First-principles data

Si-H cleavage by HF(aq) in Si(OH)2F-H, 3 further explicit waters, etchant at 1 mol/L, associative path by r2SCAN-D4/SMD//B3LYP-D4 (remark: this method missed its lab check) → Gibbs free energy of association of the separated reactants into the reactant complex at 25 °C 10.3 kJ/mol, Gibbs free energy of the first transition state (Si-F bond formation and 2 H transfers) relative to the separated reactants at 25 °C 26.1 kJ/mol, Gibbs energy of the addition intermediate at 25 °C measured from the isolated reactants 13.5 kJ/mol, ΔG(separated reactants → TS2) for Si–H bond cleavage with transfer of H at 25 °C 50.1 kJ/mol, Gibbs free energy of the product complex relative to the separated reactants at 25 °C -87.6 kJ/mol
HI adsorbed on N/Ti-terminated TiN(100) by r2SCAN+rVV10//rev-vdW-DF2 (remark: the same calculation in rev-vdW-DF2 missed its lab check) → ΔE_ads (negative for stable adsorption) -0.43 eV
gaseous RuO2, name: ruthenium dioxide by PBE0-D3(BJ)//ωB97X-D3(BJ) → singlet–triplet splitting ΔEST (triplet minus singlet, no ZPE) 0.39 eV
bare Mo(110), C atom (in C8H13Pt; bonded to 3 C, and to Mo of the surface) of the adsorbed product of the step Pt(MeCp)Me3 → Pt(MeCp)Me2* + Me*, coverage 0.89 per nm² by RPBE ΔSCF on r2SCAN+rVV10 geometries (remark: its lab check passed, but had no case like this; the product may have lower forms) → binding energy of the C 1s photoemission line (zero at the Fermi level, calibrated using one measured line) 284.04 eV
NiCl2(10-14), reaction Ni(CNCH3)* + CNCH3(g) → Ni(CNCH3)2* at a top Ni atom (originally bonded to 5 Cl), 1.44 nm² cell by r2SCAN+rVV10 (remark: not checked against measurements) → ΔE_rxn for the ligand-uptake step -0.76 eV
second transition state in the aqueous cleavage of the Si-N bond of Si(OPO(OH)2)(OH)2-NHSiH3 (a cluster model of nitride in phosphoric acid) by F⁻, 3 further explicit waters, etchant at 1 mol/L, associative path; at this point: 2 H transfers by B3LYP-D4/C-PCM → internuclear distance of the scissile Si–N bond to the leaving group 1.804 angstrom, imaginary-mode frequency νi (magnitude) 955 cm^-1
glassy InGaZnO4, O atom (bonded to 2 Ga and 1 Zn; 2.88 Å from the defect) at an O vacancy holding two H (charge 0; as two H on metals; the missing O was bonded to 2 Ga and 1 Zn; nearest metals Ga at 1.7 Å, Ga at 1.9 Å, Zn at 2.0 Å, Zn at 3.8 Å and In at 3.9 Å) by LAK on r2SCAN geometries (remark: such values missed their lab check; a learned potential made the glass) → ¹⁷O quadrupole coupling C_Q (eQV_zz/h) 4.50 MHz
freestanding ZrO2 membrane with (011) faces and 8 cation layers, derived from the monoclinic P21/c polymorph, at +3% biaxial strain, bare by PBEsol on r2SCAN+rVV10 geometries (remark: not checked against measurements) → surface formation energy (mean of both faces, relative to the equally strained crystal) 1.37 J/m2, energy above the unstrained bulk P21/c phase 488.9 meV per cation, energy of the corresponding bulk at the same strain with respect to unstrained monoclinic (P21/c) bulk 60.1 meV per cation, abs(E_vac(top face) − E_vac(bottom face)) 0.00 eV
pair of neutral C and Ge atoms in vacuum, lowest electronic state found by scalar-relativistic r2SCAN → highest occupied orbital eigenvalue εH at 1.5 Å -6.40 eV
the gas-phase dissociation N2H⁻ (in loosely held pieces) → NH⁻ + N, parent molecule: diazenyl radical by ωB97M-V//ωB97X-D3(BJ) (remark: not checked against measurements) → ΔE of dissociation at 0 K 6.86 eV
orthorhombic (Pca2_1) Hf0.5Zr0.5O2(111) ferroelectric capacitor with Ru(0001) electrodes at zero bias, 6 cation planes thick, ordered alloy, hcp Ru strained to fit the film, abrupt single-domain model, polarization counted from cubic fluorite, with 1 O added for each outermost cation at its top interface, polarized away from the top interface by RPBE on r2SCAN+rVV10 geometries (remark: not checked against measurements; includes any change in the interface's reconstruction) → uncorrected oxygen incorporation energy at the stoichiometric interface with respect to O2 at 0 K -1.81 eV per O added
amorphous Si2N2O surface (NH2: 1.7 nm⁻², OH: 3.4 nm⁻², NH: 3.4 nm⁻²) with adsorbed SiH4, coverage 0.85 per nm², intact by r2SCAN+rVV10 (remark: one small patch, and a learned potential made the glass; the surface is metastable, as it has a lower form) → nearest nonbonded approach of adsorbate H to surface H 2.20 angstrom, largest-magnitude change in Si-H bond length on adsorption (signed) 0.004 angstrom
the Al-terminated θ-CuAl2(110) / 7 atomic planes of N-terminated rock-salt TaN(111) / Al-terminated θ-CuAl2(110) junction, listed from the bottom up, matched at 3:7:3 surface cells, strained by up to 2.1%, each crystal's close-packed rows turned from the last one's by 17° then 17° by r2SCAN + Landauer transport (remark: this method missed its lab check on sharp joins of pure metals; an idealized interface; may not be converged) → ASR (area-specific resistance) 8.35 fΩ m², mean electron reflection probability 88.2 %, Landauer conductance per unit cross-sectional area 0.1057 ×10¹⁵ S/m²
amorphous In-Ga-Zn oxide (In:Ga:Zn = 3:1:2), Zn atom (bonded to 4 O; 3.41 Å from the defect) at an O vacancy holding one H (charge -1; as H on metal; the missing O was bonded to 2 In and 1 Ga; nearest metals Ga at 1.8 Å, In at 2.2 Å, In at 2.4 Å, Ga at 3.4 Å and Zn at 3.5 Å) by r2SCAN (remark: such values missed their lab check; a learned potential made the glass; it may ionize in a larger cell; metals trap two of the electrons, and in HSE06 such forms are almost never as stable as charge +1) → nuclear quadrupole coupling constant C_Q of ⁶⁷Zn 14.4 MHz, electric-field-gradient (EFG) asymmetry η 0.79
otherwise clean Si(001)-2×1, band of the Ge-H stretch of GeH bonded to three Si (one mode per cell) at the reacting site before the step Cl* + H* → HCl(g) (at neighbouring atoms of two dimers in one row (Si-Cl and Ge-H)), 2.4 nm² cell by rev-vdW-DF2 (remark: not checked against measurements) → IR intensity per cell from the dynamic dipole normal to the surface 18 km/mol
amorphous SiO2 surface bearing 4.1 OH groups per nm², reaction butanal → C4H8O* (in which the surface's O-Si bond parts), 1.45 nm² cell, gas at 10 Pa by transition-state theory on ωB97M-V//r2SCAN+rVV10 (remark: r2SCAN+rVV10 missed its lab check on sticking probabilities; one patch of a glass that a learned potential made; the slab has a lower form; with estimated vibrations) → log10 of the net rate per site in s⁻¹ at 150 °C, for this reaction in the absence of competing ones -12.4, log10 of the net rate per site in s⁻¹ at 250 °C, for this reaction in the absence of competing ones -10.3, log10 of the net rate per site in s⁻¹ at 350 °C, for this reaction in the absence of competing ones -8.9, log10 of the net rate per site in s⁻¹ at 450 °C, for this reaction in the absence of competing ones -7.9